Calculated properties

According to ωB97M-V//ωB97X-D3(BJ), the gas-phase dissociative electron attachment e⁻ + MgH(NEt2) → MgH⁻ + NEt2 (remark: not checked against measurements) has a thermochemical threshold energy at 0 K of 2.25 eV.